First-principles data

* stepped Si(001)-(2×1) with rebonded SB steps, H-terminated except at the reaction site, reaction Si3H8(g) → SiH(SiH3)2* + H* (dissociative adsorption) at the two atoms of the upper terrace's last dimer (bare Si and bare Si), 4.73 nm² surface cell: r2SCAN+rVV10 d(Si-Si) of the new bond, product 2.36 Å, length of the newly formed H-Si bond in the product 1.49 Å
* Cl on O's site in amorphous InGaZnO4 (cooled at 270 K/ps): DD-PBE0 (remark: a learned potential made the glass; not checked against measurements; the sites that gave a value needn't be typical) std. dev. of ΔEr among sites (O vacancy filling, reactant ½Cl2, charge state 0 to +1, Fermi level at the CB minimum) 0.54 eV, std. dev. of ΔEr among sites (O vacancy filling, reactant ½Cl2, charge state +2 to +1, Fermi level at the CB minimum) 1.03 eV
* dissociative electron ionisation of an isolated AlCl(NH3) molecule into Al(NH3)⁺, atomic chlorine and 2 outgoing electrons: B2GP-PLYP-D3(BJ)//ωB97X-D3(BJ) (remark: not checked against measurements) thermochemical onset at 0 K 9.98 eV
* model SiOCH: methylated a-SiO2, 2.8 Si-CH3 nm⁻², 1.4 OH nm⁻², reaction [C4H9O3P]H* + Ru(EtCp)(dmpd) → [C4H9O3P]Ru(EtCp)* + Hdmpd (Ru(EtCp)(dmpd) = (2,4-dimethylpentadienyl)(ethylcyclopentadienyl)ruthenium) at a full inhibitor layer of butylphosphonic acid (bound by BuPO3H2 + OH* → PC4H10O3* + H2O; 0.7 per nm²), at a gas pressure of 10 Pa, in a 1.45 nm² simulation cell: transition-state theory on ωB97M-V//r2SCAN+rVV10 (remark: not checked against measurements; from a constrained structure, not a true saddle; one patch of a glass that a learned potential made; the slab may have a lower form; the top may be a constrained point on the way into the layer; with estimated vibrations) log10 of the net rate per site in s⁻¹ at 150 °C, ignoring competing reactions -11.7, log10 of the net rate per site in s⁻¹ at 250 °C, ignoring competing reactions -9.7, log10 of the net rate per site in s⁻¹ at 350 °C, ignoring competing reactions -8.4
* breaking of the Ga-P bond in a cluster model of GaP, Ga(OH)2(H2O)-PH2, on reaction with OH⁻ in the aqueous phase, hydrolysis in 1 M etchant with 3 extra explicit solvent waters: ωB97M-V/C-PCM//B3LYP-D4 (remark: this method missed its lab check; in ωB97M-V/SMD it lies below a neighboring minimum, so is no barrier from that side; includes the metal's uptake of water; the metal may hold too few waters) free energy of the hydrogen-transfer transition state TS2 with respect to the isolated reactants at 25 °C -1.3 kJ/mol
* loss of one H atom from adsorbed HCOOH to the Mo(110) surface, leaving COOH* and H*, at a CH2CHCH2 precoverage of 2.7 per nm², surface cell area 1.12 nm²: optB88-vdW//rev-vdW-DF2 (remark: the same calculation in rev-vdW-DF2 missed its lab check on clean surfaces' barriers; any barrier to entering the layer is left out) TS energy vs. gas-phase reactant -1.13 eV
* the gas-phase ligand exchange TaI5 + SiH3N(CH3)2 → Ta(N(CH3)2)I4 + SiH3I: ωB97X-D3(BJ) ΔS_rxn at 298 K and 1 bar 2.3 J/(mol K), zero-point vibrational energy contribution to the heat of reaction -0.6 kJ/mol
* native oxide of tungsten, modeled as amorphous WO3 with 4.1 OH per nm², reaction O-H* + MoCp2H2 → O-MoH2(C5H5)* + CpH (MoCp2H2 = bis(cyclopentadienyl)dihydridomolybdenum), 1.46 nm² supercell: rev-vdW-DF2//r2SCAN+rVV10 (remark: r2SCAN+rVV10 missed its lab check on barriers; one patch of a glass that a learned potential made) transition-state energy relative to the adsorbed state 0.90 eV, energy of the transition state with respect to the separated reactants -0.32 eV